Compound; Symmetry; Functional; Calculated minimum direct band gap (G0W0+SOC) [eV]; Calculated difference between the direct and fundamental band gaps (G0W0+SOC) [eV]
ScI3; R-3c; G₀W₀@r²SCAN (with r²SCAN's spin-orbit coupling added); 2.93; 0.00
PON; Ima2; G₀W₀@r²SCAN; 8.67; 0.43
Ge2TeSe; R-3m, no. 166; G₀W₀@r²SCAN (with r²SCAN's spin-orbit coupling added); 0.41; 0.00
AlGa3N4; Pmn2_1, no. 31; G₀W₀@r²SCAN (with r²SCAN's spin-orbit coupling added); 4.19; 0.00
rutile-type calcium bromide; -; G₀W₀@r²SCAN (with r²SCAN's spin-orbit coupling added); 7.27; 0.00
Ge4Si5O18; C2/c; G₀W₀@r²SCAN (with r²SCAN's spin-orbit coupling added); 7.68; 0.05
AuTlS; Cmce, no. 64; G₀W₀@r²SCAN (with r²SCAN's spin-orbit coupling added); 1.16; 0.42
antifluorite lithium sulfide; -; G₀W₀@r²SCAN; 6.45; 0.93
CsBC5; P-6m2; G₀W₀@r²SCAN (with r²SCAN's spin-orbit coupling added); 0.80; 0.13
calcium metavanadate (CaV2O6); I4/mmm, no. 139; G₀W₀@r²SCAN; 3.13; 0.89
tetragonal lead titanate; P4mm, no. 99; G₀W₀@r²SCAN (with r²SCAN's spin-orbit coupling added); 3.89; 0.58
Rb2BiNbO6; Fm-3m; G₀W₀@r²SCAN (with r²SCAN's spin-orbit coupling added); 1.95; 0.04
Y4C3; I-43d, no. 220; G₀W₀@r²SCAN (with r²SCAN's spin-orbit coupling added); 1.06; 0.00
Na2GeS3; Cmc2_1, no. 36; G₀W₀@r²SCAN (with r²SCAN's spin-orbit coupling added); 4.52; 0.07
Al2BeC2; P-4m2, no. 115; G₀W₀@r²SCAN; 2.48; 0.19
Ra2Sn; Fm-3m; G₀W₀@r²SCAN (with r²SCAN's spin-orbit coupling added); 0.48; 0.25